Calculated properties

Q: What does DFT-r2SCAN give for CsNaSn2 [C2/c]?
A: The ΔE_f is -0.35 eV/atom.

Task: estimate the DFT-HSE06 result for BaPbBr4 [C2/c].
Answer: computed band gap 4.23 eV

Task: estimate the r2SCAN+rVV10 result for Cs2TlBiBr6 [P-3m1].
Answer: density 4.62 g/cm3, formation energy with respect to competing phases 45 meV atom⁻¹ and E_coh 2.89 eV/atom

Q: What does DFT-r2SCAN give for K2V4F13 [I4/mmm]?
A: The density is 3.52 g/cm3, the formation energy with respect to competing phases is 56 meV atom⁻¹ and the E_coh is 4.87 eV/atom.

Q: What does r2SCAN+rVV10 give for tantalum dioxybromide [Cmcm]?
A: The ΔE_f is -2.53 eV/atom.

Task: estimate the DFT-r2SCAN result for Mg2Ni3GaO8 [C2/m].
Answer: ΔE_f -1.80 eV/atom

Q: What does r2SCAN+U give for LiVSb2O7 [P-1]?
A: The ΔE_f is -1.96 eV/atom.

Task: estimate the DFT-PBE result for KCuHfS3 [Cmcm].
Answer: volume per atom 21.9 A^3/atom

Q: What does DFT-r2SCAN give for CaMn2Al2 [I4/mmm]?
A: The ΔE_f is -0.06 eV/atom.

Q: What does DFT-HSE06 give for SrCu2SiSe4 [Ama2]?
A: The computed band gap is 2.40 eV.

Task: estimate the DFT-r2SCAN result for Na3Tl2Pb2F9 [C2/m].
Answer: volume per atom 17.0 A^3/atom

Task: estimate the DFT-r2SCAN result for CaPb2F6 [P-3].
Answer: density 7.01 g/cm3, formation energy with respect to competing phases 42 meV atom⁻¹ and E_coh 4.52 eV/atom